3C-silicon carbide (space group F-43m, #216), substitutional Ga impurity at the C site, 1×10²⁰ cm⁻³ of defects in the -1 charge state, neglecting phonon-carrier scattering by PBEsol (partly with r2SCAN force constants) + T-matrix and Boltzmann transport (remark: the same calculation in r2SCAN missed its lab check on dopants that give free carriers; the defect's scattering is probably a little low; may not be converged in the phonon mesh) => lattice thermal conductivity κ_L at 200 K 268 W/mK, lattice thermal conductivity κ_L at 400 K 148 W/mK, lattice thermal conductivity κ_L at 600 K 106 W/mK